Simulation summary

r2SCAN-D4/SMD//B3LYP-D4 gives the aqueous oxidation of the Si-Si bond of Si(OH)-Si at a corner of a ten-atom cage cut from silicon and capped with H, as on a (111) face (a cluster model of silicon) by peracetic acid with HF (microsolvated by 3 additional waters, 1 M etchant with its components preassociated, oxidation via a stepwise route) (remark: this method missed its lab check; the change with temperature is unreliable) a log10 of the reaction rate per bond in 1/s from the Eyring equation at 80 °C with the preassociated etchant complex at 1 M of 1.1.